reaction Ta((CH3)3CN)(N(CH3)2)3(g) + 2 SiH3CH3(g) → TaSi2(s) + CH3C(CH2)CH3(g) + 1/3 CH3CHCH2(g) + 3 CH3NCH2(g) + HCN(g) + 13/2 H2(g)
functional: optB88-vdW//rev-vdW-DF2
remark: this method missed its lab check, putting depositions too far uphill
ZPE-uncorrected reaction energy (electronic energies only): 7.21 eV
ΔrG at 200 °C, pi = 1 bar for every gas: 0.49 eV
ΔrG at 300 °C, pi = 1 bar for every gas: -0.67 eV
ΔrG at 400 °C, pi = 1 bar for every gas: -1.85 eV

reaction 1/2 Ni2Si(s) + SiH2I2(g) → NiSi(s) + 1/2 SiI4(g) + H2(g)
functional: r2SCAN+rVV10//rev-vdW-DF2
remark: not checked against measurements
ZPE-uncorrected reaction energy (electronic energies only): -0.23 eV
ΔrG at 200 °C, pi = 1 bar for every gas: -0.39 eV
ΔrG at 300 °C, pi = 1 bar for every gas: -0.42 eV
ΔrG at 400 °C, pi = 1 bar for every gas: -0.45 eV

net reaction MoO2Cl2(gas) + 3 H2(gas) → Mo(solid) + 2 HCl(gas) + 2 H2O(gas)
functional: RPBE//rev-vdW-DF2
remark: this method missed its lab check, putting depositions too far uphill
ZPE-uncorrected reaction energy (electronic energies only): 0.74 eV
ΔrG at 200 °C, pi = 1 bar for every gas: 0.96 eV
ΔrG at 300 °C, pi = 1 bar for every gas: 0.93 eV
ΔrG at 400 °C, pi = 1 bar for every gas: 0.90 eV

reaction 3 Rh(acac)3(g) + 2 Si2H6(g) → Rh3Si4(s) + 9 CH3CCH(g) + 9 CH2CO(g) + 3/2 H2(g) + 9 H2O(g), acac: acetylacetonate
functional: RPBE//rev-vdW-DF2
remark: this method missed its lab check, putting depositions too far uphill
ZPE-uncorrected reaction energy (electronic energies only): 16.24 eV
ΔrG at 200 °C, pi = 1 bar for every gas: -4.00 eV
ΔrG at 300 °C, pi = 1 bar for every gas: -7.87 eV
ΔrG at 400 °C, pi = 1 bar for every gas: -11.71 eV

the reaction [CuCl]4(g) → 4 CuCl(s)
functional: optB88-vdW//rev-vdW-DF2
remark: this method missed its lab check, putting depositions too far uphill
ZPE-uncorrected reaction energy (electronic energies only): -1.43 eV
ΔrG at 200 °C, pi = 1 bar for every gas: -0.63 eV
ΔrG at 300 °C, pi = 1 bar for every gas: -0.48 eV
ΔrG at 400 °C, pi = 1 bar for every gas: -0.33 eV

the reaction MoO2Br2(g) + 5 SiH4(g) → MoSi2(s) + SiBr2(g) + 2 SiO(g) + 10 H2(g)
functional: RPBE//rev-vdW-DF2
remark: this method missed its lab check, putting depositions too far uphill
ZPE-uncorrected reaction energy (electronic energies only): 2.06 eV
ΔrG at 200 °C, pi = 1 bar for every gas: -2.20 eV
ΔrG at 300 °C, pi = 1 bar for every gas: -3.00 eV
ΔrG at 400 °C, pi = 1 bar for every gas: -3.82 eV

reaction 2 Co(EtCp)2(g) + 1/2 Si2Cl6(g) → Co2Si(s) + 23/6 cyclo[C(CHCH3)CHCHCHCH](g) + 7/12 C2H4(g) + 3 HCl(g)
functional: optB88-vdW//rev-vdW-DF2
remark: this method missed its lab check, putting depositions too far uphill
ZPE-uncorrected reaction energy (electronic energies only): 5.02 eV
ΔrG at 200 °C, pi = 1 bar for every gas: 0.82 eV
ΔrG at 300 °C, pi = 1 bar for every gas: 0.05 eV
ΔrG at 400 °C, pi = 1 bar for every gas: -0.71 eV

the reaction Ni(CH2CHCH2)2(g) + SiH3N(CH3)2(g) → NiSi(s) + 2 CH3CHCH2(g) + HN(CH3)2(g)
functional: RPBE//rev-vdW-DF2
remark: this method missed its lab check, putting depositions too far uphill
ZPE-uncorrected reaction energy (electronic energies only): -2.56 eV
ΔrG at 200 °C, pi = 1 bar for every gas: -3.10 eV
ΔrG at 300 °C, pi = 1 bar for every gas: -3.25 eV
ΔrG at 400 °C, pi = 1 bar for every gas: -3.40 eV

the reaction Rh(CH2CHCH2)3(g) + 29/3 O2(g) → Rh(s) + 9 CO2(g) + 37/6 H2(g) + 4/3 H2O(g)
functional: RPBE//rev-vdW-DF2
remark: this method missed its lab check, putting depositions too far uphill
ZPE-uncorrected reaction energy (electronic energies only): -38.97 eV
ΔrG at 200 °C, pi = 1 bar for every gas: -42.87 eV
ΔrG at 300 °C, pi = 1 bar for every gas: -43.51 eV
ΔrG at 400 °C, pi = 1 bar for every gas: -44.17 eV

reaction Ti(CH3)2Cp2(g) + 2 SiH3CH3(g) → TiSi2(s) + 14/5 CpH(g) + 28/5 H2(g)
functional: optB88-vdW//rev-vdW-DF2
remark: this method missed its lab check, putting depositions too far uphill
ZPE-uncorrected reaction energy (electronic energies only): 3.27 eV
ΔrG at 200 °C, pi = 1 bar for every gas: -0.36 eV
ΔrG at 300 °C, pi = 1 bar for every gas: -0.99 eV
ΔrG at 400 °C, pi = 1 bar for every gas: -1.61 eV

Nb deposition via NbF5(g) + 5/3 SiH3CH3(g) → Nb(s) + 5/3 SiF3CH3(g) + 5/2 H2(g)
functional: rev-vdW-DF2
remark: this method missed its lab check, putting depositions too far uphill
ZPE-uncorrected reaction energy (electronic energies only): -2.14 eV
ΔrG at 200 °C, pi = 1 bar for every gas: -2.84 eV
ΔrG at 300 °C, pi = 1 bar for every gas: -2.97 eV
ΔrG at 400 °C, pi = 1 bar for every gas: -3.11 eV

reaction Ir(MeCp)(cod)(g) + 9/4 CH3OH(g) → Ir(s) + 7 C2H4(g) + 9/4 CO(g), cod: 1,5-cyclooctadiene
functional: rev-vdW-DF2
remark: this method missed its lab check, putting depositions too far uphill
ZPE-uncorrected reaction energy (electronic energies only): 5.24 eV
ΔrG at 200 °C, pi = 1 bar for every gas: -0.29 eV
ΔrG at 300 °C, pi = 1 bar for every gas: -1.32 eV
ΔrG at 400 °C, pi = 1 bar for every gas: -2.33 eV